DFT results

- Ca₃InP₃ (space group Pnma): r²SCAN density 3.22 g/cc, signed distance to the hull of all other phases (positive above) -15 meV/atom, atomisation energy per atom 3.85 eV per atom [experiment: density 3.25 g/cm³ (orthorhombic, X-ray density)]